First-principles data

Calculations on Ag3F8Si [C222, no. 21] with r2SCAN yield an Ag-4d N(EF) per eV per Ag atom of 1.08, a Si-3p N(EF) per eV per Si atom of 0.002 and a F-2p N(EF) per eV per F atom of 0.17.